Relaxed structures from a DFT study of these cases:
- an As dangling bond (backed by one Al, one Ga and one In) with added Br near the interface of Al2O3 on As-terminated In0.5Ga0.5As(001)
- an As dangling bond (backed by one Al, one Ga and one In) near the interface of Al2O3 on As-terminated In0.5Ga0.5As(001)

They can include metastable forms and reference structures, such as a clean host or a free molecule. Learned potentials proposed many of the starting structures, and made any amorphous part.

A periodic cell (Al58As56BrGa24H3In24O81, charge -2), relaxed in r2SCAN:
247
Lattice="11.849 0 0 0 11.7451 0 -0.5169 -0.4714 31.2563" pbc="T T T"
As 0.925 0.603 0.275
As 8.007 1.997 0.319
As 8.16 7.755 0.287
As 4.635 10.761 0.266
As 10.7 4.806 0.437
As 0.762 6.415 0.491
As 9.689 9.676 0.656
In 0.038 2.712 1.545
In 5.667 3.007 1.553
In 5.851 8.856 1.579
Ga 2.841 11.677 1.599
Ga 2.809 5.43 1.695
Ga 8.583 -0.002 1.758
In 11.798 8.558 1.846
Ga 9.062 5.951 1.868
As 7.432 4.39 3.039
As 4.205 7.196 3.009
As 4.216 1.412 3.133
As 10.173 1.365 3.117
As 1.599 10.102 3.157
As 1.488 4.095 3.302
As 7.384 10.175 3.286
As 10.224 7.298 3.516
Ga 8.755 2.831 4.532
In 5.807 5.797 4.555
Ga 2.893 8.599 4.609
In 11.766 11.589 4.556
Ga 2.933 2.777 4.723
In -0.048 5.638 4.744
In 5.74 11.668 4.651
Ga 8.774 8.777 4.797
As 1.504 1.284 6.116
As 7.401 1.382 6.081
As 10.082 4.234 6.133
As 4.271 4.311 6.13
As 1.527 7.191 6.148
As 7.364 7.235 6.136
As 4.193 10.127 6.117
As 10.193 10.221 6.181
Ga 8.773 -0.067 7.565
In -0.117 2.763 7.553
In 5.827 2.82 7.6
Ga 2.873 5.732 7.588
Ga 8.733 5.752 7.572
In -0.096 8.665 7.601
In 5.79 8.7 7.618
Ga 2.834 11.574 7.598
As 1.471 4.266 9.026
As 7.414 10.193 9.047
As 4.209 1.326 9.058
As 10.127 1.347 9.069
As 7.389 4.305 9.092
As 4.197 7.197 9.073
As 10.103 7.212 9.058
As 1.48 10.133 9.103
In -0.138 -0.132 10.537
Ga 2.828 2.807 10.497
Ga 8.774 2.828 10.506
In -0.169 5.695 10.498
Ga 2.83 8.629 10.537
Ga 8.749 8.714 10.525
In 5.82 -0.117 10.551
In 5.755 5.741 10.569
As 1.432 1.397 11.978
As 7.412 1.413 12.003
As 4.164 4.24 12.041
As 10.125 4.221 12.029
As 1.407 7.162 11.974
As 7.359 7.239 11.994
As 4.24 10.079 11.964
As 10.118 10.17 12.029
Ga 2.838 -0.147 13.281
Ga 8.701 5.713 13.389
Ga 8.794 -0.015 13.466
In 5.832 2.841 13.541
Ga 2.704 5.669 13.46
In -0.156 8.637 13.474
In -0.137 2.797 13.589
In 5.798 8.664 13.568
As 4.174 1.25 14.779
As 1.45 10.247 14.767
As 4.036 7.14 14.883
As 10.001 7.141 14.866
As 7.449 10.286 14.888
As 7.35 4.429 15.039
As 10.137 1.357 15.136
As 1.412 4.254 15.131
Ga 2.877 8.874 16.231
Ga 8.806 8.78 16.309
In 5.653 -0.194 16.371
Ga 2.812 2.525 16.399
Ga 8.703 2.94 16.482
In 5.529 5.748 16.529
In 11.544 5.782 16.489
In -0.078 -0.241 16.562
As 0.783 7.983 17.478
As 6.603 7.977 17.512
As 2.115 0.559 17.734
As 4.568 3.586 17.712
H 8.422 0.356 17.783
As 7.309 1.391 17.799
As 4.675 9.601 17.838
As 10.668 9.47 17.908
As 9.983 4.526 18.262
H 1.119 7.71 18.931
Al 3.009 3.959 19.414
O 9.613 -0.244 19.756
O 1.397 4.669 19.755
O 6.864 5.904 19.842
O -0.023 1.966 19.94
Al -0.173 3.752 19.876
Al 6.9 7.85 19.921
Al 1.557 1.053 20.024
Al 8.62 5.717 20.001
Al 7.425 1.756 20.248
O 6.931 9.624 20.206
O 4.526 0.334 20.366
O 2.753 2.449 20.437
O 8.763 7.494 20.409
Al 10.395 1.059 20.518
O 9.107 2.333 20.549
Al 8.337 10.672 20.53
O 3.801 5.169 20.556
Al 5.642 10.828 20.705
Al 4.421 1.94 20.834
O 6.026 2.767 20.754
Al 5.45 5.754 20.886
O 7.139 0.166 20.991
Al 2.112 5.844 21.038
O 5.423 7.526 21.086
O 1.129 -0.104 21.258
O 2.611 7.526 21.394
O 11.129 3.864 21.6
O 8.72 4.961 21.63
O 0.358 6.402 21.588
Al 9.84 8.248 21.674
O -0.313 8.913 21.817
O 9.123 9.875 21.894
Al 9.308 3.319 22.047
Al 4.11 8.323 22.031
O 4.729 10.03 22.059
O 10.511 0.756 22.296
O 6.202 5.125 22.409
Al 1.064 7.876 22.372
Al 0.642 10.425 22.367
O 4.3 2.713 22.516
Al 6.112 3.328 22.497
O 1.96 4.816 22.531
Al 0.145 5.011 22.632
O 7.753 2.566 22.668
Al 2.71 3.34 23.019
Al 7.891 5.896 22.952
O 9.287 7.16 22.997
O 1.935 9.416 23.018
Al 9.712 10.848 23.252
Al 11.407 1.853 23.377
O 1.225 2.49 23.393
Al 4.756 10.979 23.628
O 5.837 0.774 23.728
O 10.077 2.998 23.699
O 4.064 7.695 23.718
O 11.395 10.704 23.826
O 8.445 0.051 24.02
Al 7.415 1.495 24.051
O 1.16 7.356 24.078
O 3.508 0.505 24.179
O 7.07 7.098 24.162
O 6.072 3.132 24.335
O 11.383 5.185 24.307
O 8.262 4.848 24.425
O 6.116 10.058 24.404
Al 4.6 1.926 24.542
O 9.033 9.461 24.519
Al 8.778 7.738 24.618
Al 2.539 8.573 24.6
O 3.238 3.329 24.754
Al 5.381 7.158 24.757
Al 9.923 4.285 24.937
O 3.743 9.943 24.879
O -0.045 1.329 25.021
Al 7.702 10.474 24.993
Al 6.651 4.564 25.185
Al 1.461 2.348 25.307
O 5.12 5.465 25.296
Al 0.731 6.133 25.29
Al -0.161 -0.353 25.438
Al 3.01 -0.335 25.744
O 7.805 1.617 25.87
O 2.361 5.841 25.85
Al 3.599 4.674 25.992
O 9.516 6.978 25.959
Al 5.322 9.825 26.038
O 1.338 10.707 25.989
O 2.435 1.266 26.317
O 4.904 1.962 26.341
O 0.864 3.618 26.296
O 5.371 8.06 26.265
O 2.211 8.405 26.365
O 10.239 -0.004 26.466
O 9.797 3.418 26.466
Al 9.45 1.625 26.641
O 7.121 10.209 26.615
O 6.784 4.03 26.826
Al 6.501 2.269 26.906
O 0.227 6.698 26.875
O 4.445 11.112 26.894
Al 10.539 7.543 27.257
O 11.134 9.222 27.268
Al 2.088 6.904 27.46
Al 1.176 9.575 27.474
Al 3.415 1.978 27.622
O 3.381 3.786 27.557
O 3.854 6.314 27.883
Al 1.101 3.636 28.019
Al 5.161 7.504 27.968
Al 10.525 10.761 27.98
Al 9.666 3.666 28.342
Al 7.65 9.969 28.29
O 9.28 1.906 28.39
Al 6.729 4.808 28.421
O 6.59 6.55 28.418
O 8.427 8.435 28.374
O 0.314 11.118 28.408
O 1.737 2.039 28.616
O 6.778 2.011 28.588
O 4.667 9.064 28.645
O 11.326 4.068 28.717
O 1.618 5.337 28.675
O 1.751 8.334 28.734
Al 4.67 11.126 28.728
O 8.986 11.088 28.744
O 8.445 4.875 28.809
O 10.319 6.726 28.844
O 2.758 10.859 28.888
O 4.352 1.24 28.962
O 6.503 11.122 29.013
Al 3.603 4.889 29.124
Al 8.422 6.834 29.118
Al 1.464 0.38 29.338
Al 7.887 0.745 29.283
O 5.376 4.115 29.284
Al -0.113 5.71 29.36
Al 3.102 9.142 29.62
Al 5.461 2.359 29.835
H 9.578 9.423 30.48
Br 3.766 6.806 30.731
As 3.092 3.322 31.251

A periodic cell (Al58As56BrGa24H3In24O81, charge -1, net moment 1 μB), relaxed in r2SCAN:
247
Lattice="11.849 0 0 0 11.7451 0 -0.5169 -0.4714 31.2563" pbc="T T T"
As 3.531 3.662 0.138
As 7.911 1.982 0.268
As 8.139 7.725 0.255
As 1.93 1.711 0.364
As 10.633 4.802 0.401
As 0.733 6.401 0.49
As 9.665 9.65 0.646
As 3.635 9.709 0.694
In 5.69 2.958 1.649
In 5.846 8.715 1.615
In 11.718 2.84 1.745
Ga 8.541 11.698 1.695
Ga 2.972 -0.024 1.802
Ga 2.674 5.413 1.819
In 11.815 8.58 1.829
Ga 9.021 5.952 1.855
As 10.101 1.289 3.135
As 7.406 4.409 3.078
As 4.172 7.094 3.083
As 1.465 10.22 3.22
As 4.33 1.375 3.298
As 7.341 10.146 3.263
As 1.412 4.102 3.453
As 10.214 7.3 3.489
Ga 8.734 2.838 4.558
Ga 2.85 8.629 4.584
In 5.751 5.732 4.661
In 11.664 11.589 4.704
Ga 2.891 2.73 4.807
Ga 8.731 8.731 4.789
In 5.801 11.584 4.796
In 11.729 5.69 4.858
As 7.423 1.376 6.147
As 1.462 1.266 6.2
As 10.043 4.222 6.192
As 4.229 4.251 6.216
As 1.51 7.232 6.178
As 7.334 7.21 6.17
As 4.154 10.09 6.165
As 10.096 10.174 6.243
In 11.709 2.777 7.624
Ga 2.839 5.736 7.628
Ga 8.701 5.742 7.632
Ga 8.743 -0.085 7.654
In 5.815 2.778 7.675
In 5.768 8.675 7.665
In 11.717 8.661 7.657
Ga 2.816 11.554 7.661
As 4.189 1.299 9.122
As 10.117 1.336 9.125
As 1.448 4.279 9.081
As 7.366 4.291 9.146
As 4.176 7.18 9.117
As 10.076 7.201 9.109
As 7.375 10.177 9.107
As 1.455 10.119 9.154
Ga 2.817 2.809 10.541
In -0.15 -0.138 10.594
In 5.796 -0.137 10.623
Ga 8.758 2.817 10.558
In 5.732 5.727 10.619
In 11.656 5.698 10.559
Ga 2.808 8.613 10.584
Ga 8.732 8.709 10.577
As 1.426 1.392 12.018
As 1.391 7.16 12.031
As 7.338 7.231 12.034
As 4.216 10.054 12.022
As 7.399 1.401 12.05
As 4.146 4.236 12.092
As 10.108 4.212 12.079
As 10.107 10.163 12.076
Ga 2.822 -0.156 13.324
Ga 8.683 5.715 13.426
Ga 8.795 -0.017 13.505
Ga 2.694 5.669 13.509
In -0.16 8.649 13.528
In -0.139 2.788 13.625
In 5.822 2.838 13.576
In 5.781 8.639 13.622
As 4.163 1.247 14.808
As 1.45 10.251 14.836
As 9.993 7.143 14.897
As 7.444 10.274 14.911
As 4.024 7.12 14.956
As 7.338 4.424 15.071
As 10.149 1.344 15.17
As 1.409 4.248 15.169
Ga 8.809 8.786 16.336
Ga 2.868 8.863 16.295
In 5.651 -0.201 16.38
Ga 2.801 2.518 16.423
Ga 8.72 2.941 16.476
In 11.543 5.785 16.504
In -0.072 -0.235 16.629
In 5.534 5.719 16.588
As 0.775 7.974 17.522
As 6.6 7.975 17.516
H 8.435 0.339 17.743
As 2.135 0.582 17.797
As 7.33 1.378 17.766
As 4.574 3.514 17.77
As 4.693 9.609 17.884
As 10.665 9.465 17.953
As 9.979 4.521 18.252
H 1.102 7.686 18.974
Al 2.997 3.96 19.426
O 9.597 -0.246 19.738
O 1.392 4.67 19.728
O 6.872 5.896 19.82
Al -0.181 3.751 19.851
Al 6.912 7.847 19.906
O -0.015 1.965 19.954
Al 8.627 5.714 19.977
Al 1.57 1.073 20.08
Al 7.456 1.752 20.191
O 6.937 9.617 20.188
O 4.507 0.374 20.307
O 8.763 7.49 20.397
Al 10.397 1.046 20.494
O 9.128 2.33 20.524
O 3.804 5.176 20.546
Al 8.319 10.676 20.519
O 2.731 2.515 20.634
Al 5.606 10.826 20.585
Al 4.489 1.988 20.747
O 6.095 2.809 20.7
O 7.109 0.172 20.934
Al 5.463 5.75 20.865
Al 2.109 5.855 21.012
O 5.437 7.518 21.065
O 1.136 -0.097 21.284
O 2.612 7.536 21.366
O 11.128 3.873 21.574
O 8.731 4.965 21.608
O 0.359 6.409 21.554
Al 9.835 8.258 21.65
O -0.321 8.925 21.811
O 9.115 9.88 21.883
Al 9.323 3.327 22.012
Al 4.123 8.327 21.978
O 4.716 10.04 21.98
O 10.504 0.72 22.271
Al 1.058 7.878 22.337
O 6.226 5.137 22.393
Al 0.638 10.425 22.366
O 4.399 2.68 22.478
Al 6.168 3.339 22.454
O 1.96 4.791 22.478
O 7.784 2.558 22.641
Al 0.156 5.014 22.597
Al 2.702 3.233 22.738
Al 7.913 5.908 22.925
O 9.296 7.17 22.98
O 1.928 9.412 22.998
Al 9.73 10.854 23.228
Al 11.407 1.84 23.321
O 1.224 2.445 23.277
Al 4.776 10.984 23.542
O 5.873 0.754 23.72
O 10.088 2.988 23.666
O 4.083 7.708 23.678
O 11.409 10.711 23.838
O 8.468 0.05 24.009
Al 7.444 1.499 24.024
O 1.174 7.332 24.034
O 3.518 0.505 24.078
O 7.089 7.096 24.169
O 6.109 3.14 24.3
O 11.384 5.19 24.272
O 6.123 10.026 24.332
Al 4.614 1.939 24.421
O 8.289 4.858 24.397
Al 2.563 8.553 24.524
O 9.048 9.464 24.511
O 3.216 3.31 24.588
Al 8.8 7.741 24.603
Al 5.394 7.177 24.731
O 3.74 9.957 24.813
Al 9.938 4.273 24.897
Al 7.699 10.467 24.939
O -0.025 1.37 24.978
Al 6.665 4.591 25.133
Al 1.506 2.394 25.174
O 5.118 5.475 25.226
Al 0.745 6.114 25.255
Al -0.144 -0.296 25.42
Al 3.008 -0.309 25.648
O 7.851 1.64 25.837
Al 3.582 4.646 25.781
O 2.399 5.879 25.804
Al 5.315 9.838 25.948
O 9.545 7.004 25.952
O 1.332 10.771 26.049
O 2.462 1.305 26.207
O 4.924 1.963 26.243
O 0.908 3.676 26.181
O 5.359 8.09 26.249
O 2.199 8.431 26.28
O 9.825 3.437 26.448
O 10.32 0.047 26.511
Al 9.479 1.653 26.629
O 7.103 10.243 26.569
Al 6.517 2.297 26.82
O 6.784 4.06 26.779
O 4.417 11.101 26.824
O 0.263 6.724 26.85
Al 10.56 7.558 27.249
O 11.153 9.259 27.302
O 3.443 3.844 27.398
Al 2.127 6.939 27.383
Al 1.149 9.513 27.376
Al 3.468 2.034 27.485
Al 1.092 3.663 27.911
O 3.842 6.442 27.889
Al 5.185 7.567 27.968
Al 10.585 10.821 28.027
Al 7.661 9.99 28.242
Al 9.672 3.694 28.321
O 8.407 8.442 28.348
O 9.314 1.928 28.386
Al 6.709 4.805 28.387
O 6.575 6.55 28.393
O 6.811 2.01 28.498
O 1.789 2.096 28.483
O 1.671 5.31 28.626
O 0.35 11.148 28.595
Al 4.712 11.181 28.593
O 11.346 4.092 28.66
O 1.794 8.376 28.659
O 4.676 9.097 28.719
O 8.995 11.106 28.722
O 4.379 1.279 28.85
O 8.432 4.887 28.776
O 10.337 6.731 28.826
Al 3.616 4.942 28.914
O 2.909 10.96 29.048
O 6.495 11.131 28.981
Al 8.413 6.834 29.085
Al 7.917 0.78 29.24
O 5.323 4.061 29.193
Al 1.593 0.473 29.284
Al -0.079 5.715 29.339
Al 3.076 9.223 29.586
Al 5.51 2.333 29.761
H 9.531 9.42 30.463
Br 4.01 6.252 30.856

A periodic cell (Al58As56BrGa24H3In24O81), relaxed in r2SCAN:
247
Lattice="11.849 0 0 0 11.7451 0 -0.5169 -0.4714 31.2563" pbc="T T T"
Br 5.604 6.329 0.117
As 7.942 2.09 0.209
As 3.972 4.459 0.17
As 8.217 7.873 0.242
As 1.009 0.87 0.251
As 10.671 4.905 0.403
As 0.708 6.554 0.495
As 9.712 9.815 0.639
As 3.442 9.446 0.661
In 11.785 2.835 1.594
Ga 2.663 11.539 1.649
Ga 8.564 0.064 1.737
In 5.74 2.938 1.709
In 5.718 8.85 1.689
Ga 9.031 6.04 1.84
Ga 2.61 5.717 1.935
In 11.75 8.665 1.909
As 4.125 1.33 3.071
As 10.088 1.445 3.134
As 7.398 4.483 3.09
As 4.136 7.235 3.243
As 7.314 10.241 3.24
As 1.405 4.144 3.352
As 1.409 10.197 3.352
As 10.166 7.342 3.524
Ga 8.681 2.89 4.584
In 5.676 -0.058 4.687
Ga 2.855 2.754 4.717
In 5.716 5.754 4.695
Ga 2.77 8.668 4.737
In 11.582 11.668 4.699
In 11.713 5.691 4.817
Ga 8.677 8.783 4.797
As 7.331 1.411 6.103
As 1.424 1.327 6.16
As 4.178 4.244 6.187
As 10.014 4.265 6.183
As 1.432 7.22 6.228
As 7.29 7.26 6.174
As 4.134 10.172 6.174
As 10.042 10.224 6.236
Ga 8.668 -0.047 7.628
In 11.671 2.811 7.621
Ga 2.796 5.731 7.631
Ga 8.666 5.784 7.625
In 5.763 2.805 7.674
In 5.724 8.724 7.674
In 11.651 8.697 7.666
Ga 2.765 11.612 7.65
As 4.144 1.33 9.122
As 10.061 1.363 9.093
As 1.408 4.295 9.091
As 7.327 4.322 9.123
As 4.135 7.2 9.094
As 10.029 7.23 9.115
As 1.412 10.158 9.13
As 7.334 10.214 9.109
Ga 2.774 2.826 10.549
Ga 8.72 2.847 10.541
In 5.75 -0.109 10.629
In 11.65 -0.107 10.573
In 11.619 5.728 10.564
In 5.698 5.758 10.606
Ga 2.767 8.64 10.563
Ga 8.684 8.736 10.581
As 1.384 1.404 12.01
As 7.367 1.429 12.036
As 1.361 7.19 12.019
As 7.3 7.251 12.03
As 4.177 10.067 12.01
As 10.073 4.23 12.067
As 4.119 4.258 12.076
As 10.075 10.184 12.062
Ga 2.786 -0.142 13.315
Ga 8.654 5.732 13.42
Ga 8.757 0 13.495
Ga 2.666 5.689 13.495
In -0.192 8.671 13.525
In -0.17 2.809 13.618
In 5.792 2.859 13.572
In 5.745 8.658 13.62
As 4.136 1.258 14.794
As 1.426 10.263 14.832
As 4 7.128 14.948
As 9.967 7.156 14.888
As 7.412 10.289 14.903
As 7.318 4.435 15.066
As 10.125 1.353 15.155
As 1.386 4.266 15.152
Ga 8.781 8.797 16.327
Ga 2.845 8.87 16.29
In 5.619 -0.19 16.378
Ga 2.78 2.535 16.41
Ga 8.697 2.941 16.471
In 11.523 5.797 16.494
In -0.094 -0.222 16.627
In 5.512 5.728 16.585
As 0.753 7.983 17.516
As 6.582 7.979 17.51
H 8.421 0.331 17.727
As 2.124 0.593 17.783
As 7.317 1.372 17.763
As 4.565 3.513 17.753
As 10.642 9.475 17.941
As 4.672 9.611 17.876
As 9.985 4.506 18.238
H 1.078 7.693 18.968
Al 3.004 3.948 19.429
O 9.597 -0.246 19.732
O 1.402 4.66 19.737
Al -0.171 3.742 19.85
O 6.874 5.888 19.81
Al 6.917 7.837 19.901
O -0.006 1.956 19.957
Al 8.629 5.701 19.961
Al 1.573 1.057 20.077
Al 7.464 1.742 20.19
O 6.939 9.608 20.182
O 4.511 0.354 20.305
O 8.771 7.476 20.386
Al 10.4 1.043 20.49
O 9.136 2.329 20.512
O 3.817 5.158 20.549
Al 8.327 10.664 20.511
O 2.74 2.5 20.65
Al 5.616 10.815 20.598
O 6.096 2.797 20.697
Al 4.498 1.966 20.752
O 7.119 0.163 20.937
Al 5.472 5.739 20.864
Al 2.126 5.837 21.027
O 5.453 7.506 21.075
O 1.144 -0.123 21.272
O 2.632 7.514 21.391
O 11.14 3.865 21.575
O 8.735 4.951 21.59
O 0.383 6.387 21.582
Al 9.848 8.236 21.642
O -0.304 8.891 21.826
O 9.13 9.861 21.867
Al 9.336 3.32 22.006
Al 4.141 8.31 21.998
O 4.732 10.027 21.995
O 10.5 0.725 22.267
O 6.236 5.124 22.394
Al 1.08 7.85 22.372
Al 0.658 10.397 22.358
O 4.414 2.649 22.487
Al 6.178 3.324 22.452
O 1.982 4.758 22.486
O 7.795 2.541 22.629
Al 0.182 4.986 22.613
Al 2.707 3.189 22.721
Al 7.922 5.892 22.908
O 9.289 7.153 22.971
O 1.94 9.39 23.018
Al 9.743 10.836 23.206
Al 11.409 1.831 23.326
O 1.236 2.408 23.287
Al 4.798 10.963 23.559
O 5.894 0.732 23.73
O 10.102 2.99 23.663
O 4.104 7.7 23.702
O 11.417 10.712 23.808
O 8.474 0.005 23.993
Al 7.477 1.464 23.996
O 3.537 0.495 24.096
O 1.227 7.295 24.072
O 7.094 7.05 24.214
O 6.116 3.138 24.3
O 11.44 5.163 24.297
O 6.138 9.99 24.349
Al 4.634 1.925 24.414
O 8.313 4.841 24.367
Al 2.583 8.55 24.549
O 9.066 9.422 24.518
O 3.218 3.279 24.593
Al 8.818 7.7 24.611
Al 5.397 7.166 24.77
O 3.771 9.948 24.83
Al 9.958 4.287 24.89
Al 7.719 10.429 24.942
O -0.034 1.377 25
Al 6.684 4.61 25.098
Al 1.523 2.372 25.191
O 5.118 5.46 25.254
Al 0.809 6.076 25.3
Al -0.126 -0.31 25.39
Al 3.024 -0.322 25.653
O 7.906 1.646 25.786
Al 3.597 4.597 25.779
O 2.468 5.877 25.905
O 9.587 6.933 25.935
O 1.359 10.718 25.937
Al 5.325 9.824 25.97
O 4.942 1.951 26.241
O 0.96 3.66 26.217
O 2.46 1.278 26.254
O 5.335 8.068 26.304
O 2.246 8.413 26.311
O 9.86 3.439 26.435
O 10.323 0.012 26.471
Al 9.534 1.645 26.584
O 7.115 10.232 26.578
Al 6.56 2.305 26.741
O 6.838 4.068 26.741
O 0.301 6.69 26.887
O 4.419 11.079 26.862
Al 10.584 7.524 27.234
O 11.158 9.221 27.25
Al 1.149 9.523 27.339
O 3.475 3.821 27.411
Al 3.501 2.003 27.51
Al 2.148 6.947 27.455
Al 1.11 3.631 27.953
Al 5.208 7.579 28.038
Al 10.628 10.79 27.975
O 3.841 6.474 28.192
Al 7.702 9.977 28.239
Al 9.698 3.684 28.287
Al 6.76 4.82 28.34
O 8.454 8.431 28.318
O 9.385 1.906 28.356
O 6.9 1.957 28.397
O 6.608 6.559 28.413
O 0.459 11.096 28.393
O 1.85 2.096 28.583
Al 4.753 11.172 28.628
O 11.361 4.071 28.679
O 1.687 5.27 28.689
O 1.783 8.405 28.658
O 9.052 11.084 28.702
O 8.466 4.876 28.77
O 10.359 6.72 28.824
O 4.696 9.112 28.782
O 4.447 1.287 28.873
Al 3.626 4.844 28.936
O 6.548 11.116 29.006
O 5.397 4.01 29.121
Al 8.465 6.844 29.1
Al 8.008 0.77 29.189
O 2.968 11.001 29.158
Al 1.562 0.438 29.328
Al -0.078 5.697 29.351
Al 3.058 9.247 29.586
Al 5.668 2.296 29.664
H 9.648 9.586 30.482

A periodic cell (Al58As56BrGa24H3In24O81), relaxed in r2SCAN:
247
Lattice="11.849 0 0 0 11.7451 0 -0.5169 -0.4714 31.2563" pbc="T T T"
As 3.532 3.666 0.156
As 7.896 2.01 0.257
As 8.128 7.768 0.261
As 1.944 1.722 0.373
As 10.638 4.828 0.407
As 0.725 6.425 0.481
As 3.589 9.675 0.694
As 9.648 9.682 0.651
In 5.812 8.726 1.615
In 5.649 2.949 1.717
In 11.724 2.861 1.748
Ga 8.489 11.715 1.722
Ga 2.657 5.424 1.828
Ga 2.958 11.704 1.798
Ga 9.012 5.972 1.857
In 11.783 8.575 1.864
As 10.088 1.3 3.116
As 7.39 4.424 3.081
As 4.154 7.098 3.094
As 1.443 10.223 3.226
As 4.296 1.347 3.321
As 7.305 10.152 3.267
As 1.404 4.113 3.461
As 10.189 7.298 3.509
Ga 8.71 2.84 4.551
Ga 2.822 8.626 4.592
In 5.73 5.736 4.676
In 11.635 11.588 4.706
Ga 2.87 2.728 4.816
Ga 8.711 8.742 4.796
In 5.781 11.582 4.823
In 11.717 5.692 4.869
As 7.41 1.384 6.143
As 1.433 1.269 6.196
As 4.212 4.247 6.218
As 10.023 4.217 6.179
As 1.491 7.236 6.186
As 7.313 7.219 6.168
As 4.13 10.08 6.168
As 10.075 10.178 6.247
In 11.684 2.776 7.632
Ga 2.824 5.735 7.63
Ga 8.678 5.741 7.624
Ga 8.728 -0.079 7.657
In 5.799 2.78 7.68
In 5.744 8.671 7.679
In 11.698 8.665 7.665
Ga 2.787 11.549 7.657
As 4.171 1.291 9.109
As 10.098 1.335 9.127
As 1.429 4.281 9.075
As 7.351 4.293 9.141
As 4.157 7.173 9.12
As 10.058 7.194 9.099
As 7.355 10.182 9.101
As 1.436 10.12 9.154
Ga 2.798 2.802 10.531
In -0.165 -0.136 10.597
In 5.777 -0.138 10.627
Ga 8.743 2.821 10.557
In 5.72 5.727 10.622
In 11.64 5.7 10.564
Ga 2.793 8.613 10.585
Ga 8.71 8.705 10.57
As 1.414 1.391 12.013
As 7.384 1.403 12.041
As 1.377 7.161 12.027
As 7.325 7.23 12.03
As 4.203 10.049 12.019
As 4.133 4.227 12.078
As 10.095 4.21 12.075
As 10.091 10.156 12.063
Ga 2.811 -0.157 13.321
Ga 8.675 5.714 13.423
Ga 8.777 -0.023 13.498
Ga 2.683 5.662 13.5
In -0.175 8.648 13.528
In -0.148 2.789 13.624
In 5.809 2.836 13.576
In 5.771 8.639 13.624
As 4.153 1.243 14.804
As 1.438 10.251 14.827
As 4.017 7.11 14.944
As 9.982 7.14 14.893
As 7.432 10.274 14.909
As 7.33 4.422 15.065
As 10.14 1.338 15.157
As 1.402 4.247 15.161
Ga 8.799 8.783 16.333
Ga 2.859 8.857 16.281
In 5.638 -0.203 16.382
Ga 2.794 2.518 16.42
Ga 8.708 2.931 16.471
In 11.536 5.783 16.5
In -0.08 -0.236 16.629
In 5.527 5.716 16.588
As 0.769 7.972 17.512
As 6.592 7.972 17.508
H 8.431 0.329 17.738
As 2.132 0.579 17.79
As 7.325 1.368 17.766
As 4.572 3.509 17.762
As 10.658 9.461 17.945
As 4.677 9.6 17.87
As 9.979 4.509 18.241
H 1.101 7.685 18.962
Al 3.003 3.958 19.426
O 9.604 -0.247 19.731
O 1.398 4.668 19.727
Al -0.174 3.747 19.846
O 6.875 5.896 19.814
Al 6.916 7.848 19.901
O -0.007 1.962 19.953
Al 8.628 5.712 19.97
Al 1.577 1.07 20.078
Al 7.463 1.75 20.193
O 6.94 9.62 20.176
O 4.519 0.371 20.299
O 8.768 7.488 20.391
Al 10.404 1.044 20.489
O 9.136 2.329 20.518
O 3.811 5.173 20.545
Al 8.328 10.674 20.514
O 2.74 2.512 20.636
Al 5.62 10.829 20.595
Al 4.497 1.983 20.747
O 6.1 2.808 20.697
O 7.121 0.172 20.94
Al 5.469 5.751 20.863
Al 2.117 5.853 21.012
O 5.445 7.519 21.064
O 1.149 -0.101 21.282
O 2.62 7.533 21.371
O 11.135 3.873 21.57
O 8.737 4.964 21.601
O 0.368 6.408 21.556
Al 9.844 8.254 21.645
O -0.312 8.922 21.815
O 9.122 9.877 21.878
Al 9.332 3.327 22.005
Al 4.131 8.326 21.978
O 4.725 10.041 21.983
O 10.512 0.718 22.267
Al 1.066 7.873 22.343
O 6.234 5.139 22.392
Al 0.65 10.421 22.364
O 4.409 2.674 22.48
Al 6.176 3.34 22.452
O 1.967 4.785 22.477
O 7.792 2.559 22.635
Al 0.164 5.011 22.596
Al 2.708 3.225 22.73
Al 7.922 5.908 22.919
O 9.306 7.167 22.976
O 1.936 9.408 23.003
Al 9.742 10.852 23.22
Al 11.414 1.837 23.319
O 1.234 2.437 23.279
Al 4.785 10.982 23.544
O 5.885 0.751 23.721
O 10.096 2.986 23.661
O 4.095 7.71 23.681
O 11.421 10.716 23.836
O 8.48 0.045 24.004
Al 7.459 1.494 24.013
O 1.189 7.323 24.042
O 3.528 0.504 24.081
O 7.101 7.093 24.173
O 6.119 3.142 24.301
O 11.399 5.184 24.275
O 6.133 10.021 24.331
Al 4.625 1.939 24.414
O 8.301 4.859 24.393
Al 2.576 8.55 24.522
O 9.061 9.46 24.51
O 3.224 3.308 24.588
Al 8.813 7.737 24.6
Al 5.407 7.181 24.733
O 3.75 9.957 24.818
Al 9.947 4.274 24.888
Al 7.711 10.464 24.934
O -0.024 1.38 24.986
Al 6.676 4.598 25.127
Al 1.516 2.396 25.173
O 5.128 5.48 25.229
Al 0.762 6.102 25.262
Al -0.133 -0.292 25.416
Al 3.017 -0.308 25.648
O 7.873 1.647 25.824
Al 3.598 4.641 25.775
O 2.419 5.88 25.82
Al 5.326 9.841 25.946
O 9.558 7.005 25.953
O 1.339 10.773 26.053
O 2.469 1.305 26.213
O 4.936 1.958 26.239
O 0.931 3.682 26.186
O 5.373 8.093 26.258
O 2.213 8.429 26.281
O 9.841 3.443 26.444
O 10.332 0.044 26.511
Al 9.502 1.655 26.616
O 7.114 10.254 26.568
Al 6.534 2.3 26.796
O 6.794 4.065 26.776
O 4.425 11.097 26.83
O 0.28 6.714 26.865
Al 10.576 7.559 27.245
O 11.167 9.259 27.309
O 3.479 3.849 27.403
Al 2.148 6.941 27.385
Al 1.161 9.505 27.365
Al 3.487 2.037 27.479
Al 1.103 3.664 27.917
O 3.858 6.454 27.919
Al 5.205 7.575 27.975
Al 10.603 10.827 28.026
Al 7.672 9.998 28.238
Al 9.685 3.7 28.305
O 9.334 1.931 28.38
Al 6.722 4.797 28.388
O 6.583 6.544 28.411
O 8.402 8.447 28.355
O 6.835 2.005 28.473
O 1.812 2.107 28.492
O 1.693 5.302 28.641
O 0.358 11.163 28.611
Al 4.726 11.177 28.594
O 11.356 4.099 28.662
O 1.805 8.379 28.658
O 4.69 9.101 28.736
O 9.012 11.105 28.726
O 4.392 1.278 28.849
O 8.443 4.884 28.783
O 10.341 6.738 28.825
Al 3.635 4.943 28.916
O 6.511 11.138 28.987
Al 8.42 6.837 29.08
O 2.926 10.969 29.066
Al 7.944 0.786 29.222
O 5.349 4.043 29.218
Al 1.609 0.483 29.285
Al -0.066 5.727 29.32
Al 3.081 9.231 29.584
Al 5.547 2.306 29.733
H 9.515 9.446 30.468
Br 4.038 6.2 30.897
